DFT results

Calculations on the elementary step CH<sub>3</sub>C(CH)(CH<sub>3</sub>)NH<sub>2</sub>* + O* → CH<sub>3</sub>C(C)(CH<sub>3</sub>)NH<sub>2</sub>* + OH* on Mo(110) with harmonic transition-state theory on RPBE//rev-vdW-DF2 yield a log10 of the forward rate constant in s⁻¹ (200 °C, per site at unit coverages) of 0.3, a log10 of the forward rate constant in s⁻¹ (300 °C, per site at unit coverages) of 2.6, a log10 of the forward rate constant in s⁻¹ (400 °C, per site at unit coverages) of 4.2 and a log10 of the backward rate constant in s⁻¹ (300 °C, per site at unit coverages) of 7.6.
Calculations on CH<sub>3</sub>CH<sub>2</sub>CH<sub>2</sub>C* → CH<sub>3</sub>CH<sub>2</sub>CHC* + H* on Ru(10-15) with harmonic transition-state theory on RPBE//rev-vdW-DF2 yield a log10 of the forward rate constant in s⁻¹ (200 °C) of 8.9, a log10 of the forward rate constant in s⁻¹ (300 °C) of 9.6, a log10 of the forward rate constant in s⁻¹ (400 °C) of 10.1 and a log10 of the backward rate constant in s⁻¹ (300 °C, per site at unit coverages) of 5.2.